cubic Na₃BiS₄ (space group #217); MGGAC; calculated smallest direct gap 1.770 eV
tetragonal Sr₂Ca₂Bi₂S (space group #139), -3% uniaxial strain along [001]; TASK; calculated smallest direct gap 1.864 eV
In2AlGaP3As (space group Cm), -1% biaxial strain in the (010) plane; PBEsol; calculated smallest direct gap 1.022 eV
monoclinic BeZn₃Te₄ (space group #6); HSE06; calculated smallest direct gap 2.601 eV
Zn2SnO4 (space group I41/amd), at 9 GPa; HSE06; calculated smallest direct gap 2.968 eV
rhombohedral Rb₂K₂BeAsP (space group #160), -2% uniaxial strain along [11-20]; r2SCAN0; calculated smallest direct gap 2.433 eV
monoclinic PtTeF₂ (space group #11); HSE06; calculated smallest direct gap 2.241 eV
rhombohedral potassium metaarsenate (space group #148); DD-RSH-CAM; calculated smallest direct gap 7.269 eV